Computed values

Within LDA, an anatase TiO2 supercell of 16 formula units with 1 Sr and 2 Ta substituting for Ti (energetically most favorable arrangement found, stress-free cell (C2), referred to ideal anatase axes with a ≤ b, mechanically clamped single-domain response at 0 K) (remark: the same calculation in r2SCAN+rVV10 missed its lab check) is found to have a differential permittivity along b averaged over fields from −1 to +1 MV/cm of 47.6, a field-induced polarization at 1 MV/cm along the b axis, for the stiffer field polarity of 4.00 μC/cm², a stored energy density U under an electric field of 1 MV/cm in the less polarizable sense along b of 1.98 J/cm³, an induced polarisation along the b axis at 1 MV/cm (softer polarity) of 4.25 μC/cm² and a stored energy density ∫E dP from 0 to 1 MV/cm along b, on the softer side of the P–E curve of 2.16 J/cm³. Within LDA, anatase TiO2 with 1 Ge for Ti in 16 formula units (stress-free, space group P-4m2, the ideal anatase cell's axes a ≤ b, single domain at 0 K and fixed strain) (remark: the same calculation in r2SCAN+rVV10 missed its lab check) is found to have a differential permittivity along b averaged over fields from −1 to +1 MV/cm of 45.6, an induced dielectric polarization P_ind (E ∥ b, 1 MV/cm) of 3.95 μC/cm² and an energy storage density at 1 MV/cm along b of 1.97 J/cm³. CaTiO3 crystallized in a perovskite lattice ((001) film at -2% biaxial strain, space group Pm, pseudocubic axes a ≤ b, single domain at 0 K and fixed strain) was studied in r2SCAN+rVV10 with PBEsol's Born charges and ε∞ (remark: this method missed its lab check; seems to include a switch that may be irreversible; the cell is polar, so this may be a frozen ferroelectric's response; r2SCAN+rVV10 overestimates undoped CaTiO3's permittivity), where its out-of-plane differential permittivity averaged over fields from −1 to +1 MV/cm equals 296, its induced OOP polarization at 1 MV/cm (dielectrically stiffer sense) equals 5.13 μC/cm² and its energy-storage density W at 1 MV/cm normal to the film in the stiffer sense equals 2.39 J/cm³. Within LDA, rutile TiO2 with 1 Ti replaced by Al and 1 O by F in a supercell of 8 formula units (monodomain (001) epilayer, -2% biaxial strain, most stable arrangement identified, sp. gr. Cm, ideal rutile crystal axes a ≤ b, constant-strain conditions at 0 K) (remark: the same calculation in r2SCAN+rVV10 missed its lab check; undoped rutile TiO2 comes out much too soft) is found to have an out-of-plane differential permittivity averaged over fields from −1 to +1 MV/cm of 92.3, an induced OOP polarization at 1 MV/cm (dielectrically stiffer sense) of 7.80 μC/cm² and an energy-storage density W at 1 MV/cm normal to the film in the stiffer sense of 3.80 J/cm³. a superlattice of alternating (111) layers of perovskite SrTiO3 and CaZrO3 (2 and 2 cation planes in turn, stress-free, space group R3, pseudocubic axes a ≤ b ≤ c, single domain at 0 K and fixed strain) was studied in LDA (remark: the same calculation in r2SCAN+rVV10 missed its lab check; the cell is polar, so this may be a frozen ferroelectric's response; omits the quantum motion that keeps real SrTiO3 non-polar), where its mean out-of-plane relative permittivity over a field sweep of ±1 MV cm⁻¹ equals 34.4, its polarization induced by 1 MV/cm (normal to the layers, in the stiffer sense) equals 2.83 μC/cm², its energy density stored at 1 MV/cm (normal to the layers, in the stiffer sense) equals 1.41 J/cm³, its polarization induced by 1 MV/cm (normal to the layers, in the softer sense) equals 3.08 μC/cm² and its energy density stored at 1 MV/cm (normal to the layers, in the softer sense) equals 1.57 J/cm³. Within r2SCAN+rVV10 with PBEsol's Born charges and ε∞, perovskite SrTiO3 with 5 Ti replaced by Sn in a supercell of 8 formula units (one stress-free quasi-random supercell, space group: P1, pseudocubic axes: a ≤ b ≤ c, single domain, temperature: 0 K, strain: fixed) (remark: not checked against measurements; seems to include a switch that may be irreversible; the cell is polar, so this may be a frozen ferroelectric's response; its symmetry isn't settled; omits the quantum motion that keeps real SrTiO3 non-polar) is found to have a differential permittivity along b averaged over fields from −1 to +1 MV/cm of 94.1, a field-induced polarization at 1 MV/cm along the b axis, for the stiffer field polarity of 2.79 μC/cm², a stored energy density U under an electric field of 1 MV/cm in the less polarizable sense along b of 1.35 J/cm³, an induced polarisation along the b axis at 1 MV/cm (softer polarity) of 13.70 μC/cm² and a stored energy density ∫E dP from 0 to 1 MV/cm along b, on the softer side of the P–E curve of 2.37 J/cm³. Within LDA, Al-doped anatase TiO2 with 4 Al substituting for Ti and 2 oxygen vacancies per 8 formula units (energetically most favorable arrangement found, stress-free cell (P1), referred to ideal anatase axes with a ≤ b, mechanically clamped single-domain response at 0 K) (remark: the same calculation in r2SCAN+rVV10 missed its lab check; the anatase cell is probably only metastable; the anatase cell is partly reconstructed) is found to have a differential permittivity along b averaged over fields from −1 to +1 MV/cm of 16.7, a field-induced polarization at 1 MV/cm along the b axis, for the stiffer field polarity of 1.38 μC/cm², a stored energy density U under an electric field of 1 MV/cm in the less polarizable sense along b of 0.69 J/cm³, an induced polarisation along the b axis at 1 MV/cm (softer polarity) of 1.40 μC/cm² and a stored energy density ∫E dP from 0 to 1 MV/cm along b, on the softer side of the P–E curve of 0.70 J/cm³. Within LDA, anatase TiO2 with 3 Ge for Ti in 8 formula units (one quasi-random cell, stress-free, space group P2, the ideal anatase cell's axes a ≤ b, single domain at 0 K and fixed strain) (remark: the same calculation in r2SCAN+rVV10 missed its lab check) is found to have a differential permittivity along b averaged over fields from −1 to +1 MV/cm of 25.4, an induced dielectric polarization P_ind (E ∥ b, 1 MV/cm) of 2.16 μC/cm² and an energy storage density at 1 MV/cm along b of 1.08 J/cm³. rutile TiO2 codoped with 4 Sc_Ti and 4 Sb_Ti per 8 f.u. (lowest arrangement found, stress-free, space group Cmmm, the ideal rutile cell's axes a ≤ b, single domain at 0 K and fixed strain) was studied in LDA (remark: the same calculation in r2SCAN+rVV10 missed its lab check; undoped rutile TiO2 comes out much too soft), where its c-axis relative permittivity between −1 and +1 MV/cm equals 15.0, its field-induced polarization at 1 MV/cm along the c axis equals 1.24 μC/cm² and its energy storage density at 1 MV/cm along c equals 0.62 J/cm³. Within PBEsol, Al-substituted rutile TiO2 with interstitial hydrogen (8-f.u. supercell, 1 Al_Ti, 1 H_i) ((110) film with in-plane lattice fixed to SnO2, most favorable arrangement found, P1 symmetry, a ≤ b in the ideal rutile frame, one domain, fixed-cell response at 0 K) (remark: the same calculation in r2SCAN+rVV10 missed its lab check; the cell is polar, so this may be a frozen ferroelectric's response; undoped rutile TiO2 comes out much too soft) is found to have an out-of-plane differential permittivity averaged over fields from −1 to +1 MV/cm of 58.8, an induced OOP polarization at 1 MV/cm (dielectrically stiffer sense) of 4.36 μC/cm² and an energy-storage density W at 1 MV/cm normal to the film in the stiffer sense of 2.09 J/cm³. Within r2SCAN+rVV10 with PBEsol's Born charges and ε∞, perovskite BaTiO3 with 4 Ti replaced by Sn in a supercell of 8 formula units (one quasi-random cell, stress-free, space group Cc, pseudocubic axes a ≤ b ≤ c, single domain at 0 K and fixed strain) (remark: this method missed its lab check) is found to have an a-axis large-signal dielectric constant κ for a ±1 MV/cm field swing of 29.1, a P_ind at 1 MV/cm along the less polarizable of +a and −a of 2.42 μC/cm², a stored energy density ∫E dP from 0 to 1 MV/cm along a, in the stiffer sense of 1.20 J/cm³, a P(1 MV/cm) − P(0) along a in the softer sense of 2.55 μC/cm² and an energy storage density at 1 MV/cm along the a axis, in the softer sense of 1.28 J/cm³. Within r2SCAN+rVV10 with PBEsol's Born charges and ε∞, r-TiO2 (rutile phase) ((001)-oriented film with 50% of the coherent strain on MoO2, I-4 symmetry, axes of the ideal rutile cell, a ≤ b, monodomain at 0 K and fixed strain) (remark: this method missed its lab check; undoped rutile TiO2 comes out much too soft) is found to have an out-of-plane differential permittivity averaged over fields from −1 to +1 MV/cm of 222, an out-of-plane polarization change ΔP_⊥ under an applied field of 1 MV/cm of 19.54 μC/cm² and a volumetric energy storage density (ESD) at 1 MV/cm applied across the film thickness of 10.12 J/cm³. anatase TiO2 with 1 B for Ti and 1 Ta for Ti in 8 formula units (lowest arrangement found, stress-free, space group P1, the ideal anatase cell's axes a ≤ b, single domain at 0 K and fixed strain) was studied in r2SCAN+rVV10 with PBEsol's Born charges and ε∞ (remark: this method missed its lab check; the cell is polar, so this may be a frozen ferroelectric's response), where its differential permittivity along b averaged over fields from −1 to +1 MV/cm equals 43.4, its field-induced polarization at 1 MV/cm along the b axis, for the stiffer field polarity equals 3.70 μC/cm², its stored energy density U under an electric field of 1 MV/cm in the less polarizable sense along b equals 1.84 J/cm³, its induced polarisation along the b axis at 1 MV/cm (softer polarity) equals 3.81 μC/cm² and its stored energy density ∫E dP from 0 to 1 MV/cm along b, on the softer side of the P–E curve equals 1.91 J/cm³. Within r2SCAN+rVV10 with PBEsol's Born charges and ε∞, a superlattice of alternating (001) layers of perovskite SrTiO3 and BaZrO3 (1 and 1 cation planes in turn, stress-free, space group Pc, pseudocubic axes a ≤ b, single domain at 0 K and fixed strain) (remark: this method missed its lab check; the cell is polar, so this may be a frozen ferroelectric's response; omits the quantum motion that keeps real SrTiO3 non-polar) is found to have a mean out-of-plane relative permittivity over a field sweep of ±1 MV cm⁻¹ of 49.5, a polarization induced by 1 MV/cm (normal to the layers, in the stiffer sense) of 4.18 μC/cm², an energy density stored at 1 MV/cm (normal to the layers, in the stiffer sense) of 2.05 J/cm³, a polarization induced by 1 MV/cm (normal to the layers, in the softer sense) of 4.40 μC/cm² and an energy density stored at 1 MV/cm (normal to the layers, in the softer sense) of 2.21 J/cm³. Within PBEsol, the anatase polymorph of TiO2 ((001) film strained 50% of the way to the lattice of SrRuO3, space group I41/amd, the ideal anatase cell's axes a ≤ b, single domain at 0 K and fixed strain) (remark: the same calculation in r2SCAN+rVV10 missed its lab check) is found to have an out-of-plane differential permittivity averaged over fields from −1 to +1 MV/cm of 28.5, an out-of-plane polarization change ΔP_⊥ under an applied field of 1 MV/cm of 2.43 μC/cm² and a volumetric energy storage density (ESD) at 1 MV/cm applied across the film thickness of 1.21 J/cm³. SrTiO3 crystallized in a perovskite lattice ((110) film clamped to the lattice of BaSnO3, space group Cc, pseudocubic axes a ≤ b, single domain at 0 K and fixed strain) was studied in r2SCAN+rVV10 with PBEsol's Born charges and ε∞ (remark: this method missed its lab check; the cell is polar, so this may be a frozen ferroelectric's response; omits the quantum motion that keeps real SrTiO3 non-polar), where its out-of-plane differential permittivity averaged over fields from −1 to +1 MV/cm equals 39.5, its out-of-plane polarization change ΔP_⊥ under an applied field of 1 MV/cm equals 3.41 μC/cm² and its volumetric energy storage density (ESD) at 1 MV/cm applied across the film thickness equals 1.72 J/cm³.